formula & symmetry & case & method & remark & substitutional energy [eV] \\
\hline
Au4InSn5 & C2/m, No. 12 & Ag_Au (next to 2 In and 4 Sn), on 1 of 20 sublattice sites & optPBE-vdW & doubtful: it includes the strain energy of another functional's geometry & 0.56 \\
YAu2Si2 & I4/mmm, No. 139 & As_Si, on 1 of 10 sublattice sites & rMS-RPBEl & doubtful: it includes the strain energy of another functional's geometry & 0.51 \\
Ga3P2As & P63mc, No. 186 & Cd_Ga (next to 1 As and 3 P), on 1 of 24 sublattice sites & MACE-MPA-0 (machine-learned potential) & - & 0.77 \\
ordered Sn0.6Ge0.4 & Cm, No. 8 & Sb_Sn (site 6 of 6), on 1 of 18 sublattice sites & PET-MAD-S 1.6 (machine-learned potential) & - & 0.03 \\
ordered Ga0.75Al0.25P & C2221, No. 20 & Si_Ga (site 1 of 2), on 1 of 12 sublattice sites & PET-OMAD-S (machine-learned potential) & - & 0.36 \\
Sr2OsO6 & P-3, No. 147 & Na_Sr, on 1 of 6 sublattice sites & WC & doubtful: it includes the strain energy of another functional's geometry & 5.08 \\
CaPdAuAg & I-4m2 & Cu substituting for Au, 1 in 8 & PET-OMat-S (machine-learned potential) & - & 1.02 \\
AuCuZn2 & Pmmn, No. 59 & Co_Cu, on 1 of 8 sublattice sites & r²SCAN+rVV10 & doubtful: it includes the strain energy of another functional's geometry & 0.36 \\
Hf4SnSe8Te2 & P3m1 & Br substituting for Te (site 1 of 2), 1 in 6 & r²SCAN+D3(BJ) & - & -0.90 \\
ordered TiMoS3.5Te0.5 & P3m1, No. 156 & In_Ti (3-fold site), on 1 of 8 sublattice sites & rVV10 & - & 3.01 \\
Al & I4/mmm, No. 139 & In_Al, on 1 of 36 sublattice sites & PET-OMat-S (machine-learned potential) & - & 0.74 \\
Ba2AgO3 & Immm & Cl substituting for O (next to 2 Ag), 1 in 15 & HSE06 & doubtful: the cells may differ in a second way, such as a distortion that only some of them made, so their differences needn't come from the stated change & 0.20 \\